DFT results

Zr10NiSnSb4 in No. 97 / r2SCAN / mean Bader charge on zirconium atoms 1.00 e / mean Bader charge on nickel atoms -1.56 e / mean Bader charge on tin atoms -1.50 e / mean Bader charge on antimony atoms -1.73 e